Mg6AgIn (space group P4/mmm), Au substituting for Mg (next to 4 In and 8 Mg), 1 in 24
functional: GGA-PBE
substitution energy E_sub: -0.72 eV

HfNI (hafnium nitride iodide), sulfur-for-iodine substitution in a sheet, substituted fraction x = 1/8
functional: SevenNet-l3i5 (machine-learned potential)
substitution energy E_sub: -0.11 eV

tetragonal tungsten(VI) oxide (space group P4/ncc), vanadium-for-tungsten substitution, substituted fraction x = 1/8
functional: GGA-PBEsol
remark: doubtful: the cells may differ in a second way, such as a distortion that only some of them made, so their differences needn't come from the stated change
substitution energy E_sub: 1.71 eV

MgCdSn2P4 (space group I-4), In substituting for Cd, 1 in 4
functional: LDA
remark: doubtful: it includes the strain energy of another functional's geometry
substitution energy E_sub: 0.56 eV